{"compound": "IGZO", "space_group": "#63", "system": "n-type conduction", "method": "r2SCAN with spin–orbit coupling", "300 K Seebeck coefficient when doped to 1e+18 carriers per cubic centimeter [μV/K]": -300, "300 K Seebeck coefficient when doped to 1e+19 carriers per cubic centimeter [μV/K]": -126, "300 K Seebeck coefficient when doped to 1e+20 carriers per cubic centimeter [μV/K]": -33}
{"compound": "CaLa2Te4", "space_group": "#122", "system": "hole carriers", "method": "r2SCAN with spin–orbit coupling", "900 K Seebeck coefficient when doped to 1e+18 carriers per cubic centimeter [μV/K]": 648, "900 K Seebeck coefficient when doped to 1e+19 carriers per cubic centimeter [μV/K]": 452, "900 K Seebeck coefficient when doped to 1e+20 carriers per cubic centimeter [μV/K]": 263, "900 K Seebeck coefficient when doped to 1e+21 carriers per cubic centimeter [μV/K]": 108}
{"compound": "La2CuAlS5", "space_group": "#36", "system": "300 K", "method": "r2SCAN", "median MFP of heat-carrying phonons [nm]": 16, "median group velocity vg of the heat carriers [km s⁻¹]": 2.3, "median heat-carrier lifetime [ps]": 5.9}
{"compound": "CoInTeO6", "space_group": "P312", "system": "at 600 K", "method": "r2SCAN+U", "phonon thermal conductivity (κph) [W/m·K]": 9.0, "lattice contribution to thermal conductivity in the isotopically pure limit [W/m·K]": 9.1, "lattice thermal conductivity κL for 100 nm grains [W/m·K]": 6.0, "lattice heat diffusivity [mm²/s]": 2.7, "volumetric specific heat at constant volume [MJ/(m³ K)]": 3.39, "anharmonic phonon linewidth as a percentage of phonon frequency (weighted by heat capacity)": 1.5}
{"compound": "Sr2CaNbO6", "space_group": "#12", "method": "r2SCAN", "remark": "has imaginary modes", "min. phonon freq. (imag. as negative) [cm-1]": -134}
{"compound": "Ag2CdSnTe4", "space_group": "#121", "system": "300 K", "method": "r2SCAN+rVV10", "lattice thermal conductivity κL in the a direction [W/m·K]": 0.98, "lattice contribution to the b-axis thermal conductivity [W/m·K]": 0.98, "lattice thermal conductivity along the c axis [W/m·K]": 0.84}
{"compound": "ytterbium vanadate", "space_group": "#141", "system": "300 K", "method": "r2SCAN", "κL along a in a single 100 nm grain [W/m·K]": 3.6, "κL along b in a single 100 nm grain [W/m·K]": 3.6, "κL ∥ c (within one 100 nm grain) [W/m·K]": 4.8}
{"compound": "indium orthotantalate", "space_group": "#65", "system": "n-type conduction", "method": "r2SCAN with spin–orbit coupling", "900 K Seebeck coefficient when doped to 1e+18 carriers per cubic centimeter [μV/K]": -644, "900 K Seebeck coefficient when doped to 1e+19 carriers per cubic centimeter [μV/K]": -447, "900 K Seebeck coefficient when doped to 1e+20 carriers per cubic centimeter [μV/K]": -258, "900 K Seebeck coefficient when doped to 1e+21 carriers per cubic centimeter [μV/K]": -120}
{"compound": "BaBi2O4", "space_group": "#12", "system": "n-type conduction", "method": "HSE06 with spin–orbit coupling", "maximum power factor divided by relaxation time at 300 K [×10¹⁰ W/(m K² s)]": 10, "maximum power factor divided by relaxation time at 600 K [×10¹⁰ W/(m K² s)]": 22, "maximum power factor divided by relaxation time at 900 K [×10¹⁰ W/(m K² s)]": 30}
{"compound": "Bi3SbS6", "space_group": "Cmc21", "method": "r2SCAN+rVV10 and r2SCAN", "average electronic contribution to the dielectric constant": 11.84}
{"compound": "Zr5Sb3S", "space_group": "P63/mcm", "method": "r2SCAN", "average vibrational frequency of the zirconium atoms [cm-1]": 149, "average vibrational frequency of the antimony atoms [cm-1]": 135, "average vibrational frequency of the sulfur atoms [cm-1]": 280}
{"compound": "barium selenite", "space_group": "#11", "method": "r2SCAN", "wavenumber of the most intense infrared band [cm-1]": 707, "intensity of the strongest IR band [km/mol]": 636, "summed IR intensity ΣI_IR [km/mol]": 2205, "maximum polar LO phonon wavenumber [cm-1]": 814}